Calculated properties

With r²SCAN on HSE06 geometries, we obtain for the In-Se pair (In_Si–Se_Si) in elemental silicon-I (charge 0, spin 1/2, about C3v symmetry, nucleus: Si with 4 Si at 2.35 to 2.36 Å, 3.86 Å from the atom with the most spin, mean of 3 alike) (remark: probably depends on the cell's size) a ∫(ρ↑ − ρ↓) dV over the atom's Voronoi cell of 0.010 electrons.
Calculations on a native Si interstitial (Si_i) in 3C-carborundum (3C polytype, charge +3, spin 1/2, about C3v symmetry, nucleus: C with 4 Si at 1.87 to 1.89 Å, 5.65 Å from the atom with the most spin, mean of 4 alike) with r²SCAN on HSE06 geometries (remark: the cell is far too small for this state) yield a ∫(ρ↑ − ρ↓) dV over the atom's Voronoi cell of 0.003 electrons.
Calculations on Si on Hf's site next to Ta on Hf's site in HfO2 (space group Pca21) (charge -2, spin 1/2, about C1 symmetry, nucleus: Si with 3 O at 1.75 to 1.83 Å, part of the defect, 3.6 Å from the atom with the most spin) with HSE (remark: the electron may be partly the host's own) yield a ∫(ρ↑ − ρ↓) dV over the atom's Voronoi cell of 0.000 electrons.
With DD-PBE0 on HSE06 geometries, we obtain for the Si-vacancy pair (Si_Al–V_N) in w-aluminium nitride (charge -3, spin 1/2, about Cs symmetry, nucleus: Si with 3 Al at 2.32 to 2.35 Å and 2 N at 2.65 to 2.66 Å, part of the defect and with the most spin) a ∫(ρ↑ − ρ↓) dV over the atom's Voronoi cell of 0.397 electrons.